DFT results

[HSE] zincblende gallium phosphide, complex of a magnesium-for-gallium substitution and a phosphorus monovacancy, charge -3, spin 1/2, about Cs symmetry, nucleus: P with 4 Ga at 2.35 to 2.51 Å, 2.51 Å from the atom with the most spin, mean of 2 alike (remark: the isotropic part lacks core polarization): ³¹P A-tensor principal component of least magnitude = 228 MHz, intermediate-magnitude principal value of the ³¹P hyperfine tensor = 232 MHz, largest-magnitude eigenvalue of A(³¹P) = 297 MHz
[r²SCAN+rVV10] (001)-oriented tetragonal SrTiO3 with a clean SrO-terminated surface, etch step SF6(g) → 2 F (each on 2 Sr) + SF4 (on 1 Sr), where the SF4 is held only through its F, with no bond from its S to the surface (SF6 breaking its S-F bond), in-plane supercell area: 1.21 nm2 (remark: not checked against measurements; a spin crossing wasn't calculated): intrinsic barrier from the adsorbed state = 0.54 eV, transition state energy with respect to the separated reactants = 0.27 eV, reverse activation energy = 1.00 eV, overall barrier (largest rise from any state to a later one) = 0.54 eV
[LAK on r²SCAN geometries] amorphous In-Zn-O with In:Zn = 2:1, O atom (bonded to 3 In and 1 Zn; 3.32 Å from the defect) at interstitial H (charge +1; as a hydroxyl; nearest metals In at 2.6 Å, In at 2.6 Å, In at 2.6 Å, In at 2.7 Å and Zn at 2.8 Å) (remark: such values missed their lab check; a learned potential made the glass; includes a lasting rearrangement of the glass): C_Q (e²qQ/h) of ¹⁷O = -2.09 MHz
[HSE06 on r²SCAN geometries] amorphous Ga-Zn-O with Ga:Zn = 1:1, O atom (bonded to 2 Ga and 2 Zn; 3.98 Å from the defect) at an O vacancy holding two H (charge +2; as one H on metal and a hydroxyl; the missing O was bonded to 2 Ga and 1 Zn; nearest metals Ga at 1.5 Å, Zn at 2.4 Å, Ga at 2.5 Å, Zn at 3.1 Å and Zn at 3.3 Å) (remark: such values missed their lab check; a learned potential made the glass; the sign means little, as η is near 1): C_Q (e²qQ/h) of ¹⁷O = -2.16 MHz
[r²SCAN with half a core hole] amorphous InGaZnO_x (In/Ga/Zn molar ratio 4/2/3), O atom (neighbours In at 2.07 Å (which has 5 O), In at 2.10 Å (6 O), In at 2.17 Å (6 O)), sample 5, generated by quenching, no defect introduced, smeared by 1 eV, energy axis anchored to the peak position measured for ZnO (remark: such values missed their lab check; a learned potential made the glass): O K-edge absorption onset at a cross section of 0.25 Mb = 531.00 eV, normalized first moment of the O K-edge XAS spectrum over 528–548 eV = 538.33 eV, location of the 1st of 2 maxima in the O K-edge absorption cross-section = 533.2 eV, O K-edge absorption peak energy (2nd of 2 peaks) = 539.1 eV
[HISS] (V_N + 2H) defect near the interface of Si3N4 on the polar surfaces of GaN, distance from interface 2 6.0 Å, within GaN, (000-1) N-face in contact with Si3N4 (remark: one site in one model; not checked against measurements): binding energy against dissociation into 2 free H atoms (positive = bound), with charge +1 conserved = 4.30 eV, binding energy against dissociation into 2 free H atoms (positive = bound), with charge 0 conserved = 3.99 eV, binding energy against dissociation into 2 free H atoms (positive = bound), with charge -1 conserved = 4.15 eV, E_bind (positive = bound) referenced to 2 H atoms in vacuum, E_F = E_C of GaN = 4.15 eV
[r²SCAN+rVV10] (101)-oriented alpha-cristobalite SiO2 with 4.9 Q3 Si-OH surface sites per nm², gain peak (mostly the O-H stretch of weakly hydrogen-bonded OH bonded to Si) in the infrared difference spectrum (after less before, reacting groups only, field normal to the surface, 20 cm-1 line width) of the step O-SiMe3* + Al2Me6 → O-Al2Me5* + SiMe4 (earlier: SiMe3(NMe2) binds at O-H and loses NMe2 as HNMe2), slab model with a cell area of 1.6 nm² (remark: not checked against measurements; the product may have lower forms): infrared intensity per cell of a single line as high as the gain peak = 140 km/mol
[optB88-vdW//rev-vdW-DF2] reaction Ta((CH3)3CN)(N(CH3)2)2(NH2)* → Ta((CH3)3CN)(N(CH3)2)2(NH)* + H* on N-terminated ε-TaN(10-11) (remark: this method puts whole depositions too far uphill): ΔE of reaction with adsorbates at infinite separation = -0.61 eV